{"compound": "Y₄Mg₂C", "space_group": "Cmmm, orthorhombic", "method": "DFT-r2SCAN", "permittivity at 633 nm (ε1)": 0.29, "permittivity at 633 nm (ε2)": 15}